Calculations on Ni3 Pt1 Si2 Ti2 [#6] with PBE yield a ⟨d<sub>NN</sub>⟩ (Ti site, 8-fold coordination) of 2.621 angstrom. Calculations on TiW3 [P2/m] with PBE yield a ⟨d<sub>NN</sub>⟩ (Ti site, 8-fold coordination) of 2.756 angstrom. Calculations on Pt4 Si3 Ti1 [#6] with PBEsol yield a ⟨d<sub>NN</sub>⟩ (Ti site, 8-fold coordination) of 2.708 angstrom. With PBE, we obtain for Co1 Ru1 Si8 Ti2 [#10] a ⟨d<sub>NN</sub>⟩ (Ti site, 8-fold coordination) of 2.663 angstrom.